{"compound": "RuRhAl2", "space_group": "Pm, #6", "method": "SCAN", "remark": "doubtful: it includes the strain energy of another functional's geometry", "formation energy [eV per atom]": -1.14}
{"compound": "SnHfO4", "space_group": "Pnc2, #30", "method": "GGA-PBEsol", "lowest optical phonon at the zone centre (negative if imaginary) [cm⁻¹]": 113.7, "mean electronic relative permittivity": 4.632, "long-wavelength refractive index (mean over directions)": 2.152}
{"compound": "ThOs2Si2", "space_group": "I4/mmm, #139", "system": "uniaxial strain ε = +3% along [001]", "method": "TPSS", "density of states within about 0.2 eV of the Fermi level [states/eV per atom]": 0.539}
{"compound": "Li4NiF7", "space_group": "F-43m, #216", "method": "GGA-PBE", "remark": "without LO-TO splitting", "highest zone-center phonon frequency [cm⁻¹]": 674}
{"compound": "C15 NbCo2", "space_group": "Fd-3m, #227", "system": "+1% (001) biaxial strain", "method": "GGA-PBE", "density of states within about 0.2 eV of the Fermi level [states/eV per atom]": 1.673, "energy relative to the unstrained cell [meV/atom]": 2.704, "mean in-plane stress, positive in tension [GPa]": 3.549}
{"compound": "ordered Zr0.5Ti0.5N", "space_group": "P4/mmm, #123", "system": "+2.4% (001) biaxial strain", "method": "GGA-PBEsol", "calculated band gap [eV]": 0.00}
{"compound": "germanium antimonide", "space_group": "Fm-3m, #225", "system": "+1% (001) biaxial strain", "method": "RPBE+SOC", "remark": "doubtful", "density of states at the Fermi level [states/eV per atom]": 0.553}
{"compound": "SnS2", "space_group": "I-42d", "method": "revTPSS", "remark": "doubtful: it relaxed to a cell whose proportions differ from the given one's by over 8%", "volume [Å³ per atom]": 29.4}
{"compound": "Ti4CN2", "space_group": "I4/mmm, #139", "method": "GGA-PBEsol", "volume [Å³ per atom]": 10.8}
{"compound": "WVO4", "space_group": "Cmmm, #65", "method": "GGA-PBE", "lattice constant a [Å]": 6.644, "lattice constant b [Å]": 6.854, "lattice constant c [Å]": 2.862, "density [g/cm³]": 7.613, "mean distance to the nearest neighbour [Å]": 1.967}
{"compound": "wurtzite Si0.5Ge0.5", "space_group": "P6_3mc, #186", "method": "WC", "remark": "doubtful: it includes the strain energy of another functional's geometry", "formation energy [eV per atom]": 0.03}
{"compound": "InGaAlN3", "space_group": "Cm, #8", "system": "sheared by +1.12% between the [001] and [010] axes", "method": "GGA-PBE", "hole mass (harmonic mean over directions) [m_e]": 0.352, "energy relative to the unstrained cell [meV/atom]": 0.450, "shear stress [GPa]": 1.020}
{"compound": "YSc2N3", "space_group": "P-3m1, #164", "system": "uniaxial strain ε = +1% along [0001]", "method": "r²SCAN", "volume [Å³ per atom]": 12.5}
{"compound": "ordered Sn0.5Ge0.5", "space_group": "Fm-3m, #225", "method": "PET-MAD-S 1.6 (machine-learned potential)", "volume [Å³ per atom]": 23.9}
{"compound": "ordered Hf0.6Zr0.4C", "space_group": "R-3m, #166", "system": "sheared by +5.4% between the [0001] and [1-100] axes", "method": "GGA-PBE", "density of states within about 0.2 eV of the Fermi level [states/eV per atom]": 0.138}
{"compound": "AuAgIn", "space_group": "P63/mmc", "method": "DFT-LDA", "remark": "doubtful: it includes the strain energy of another functional's geometry", "formation energy [eV per atom]": -0.06}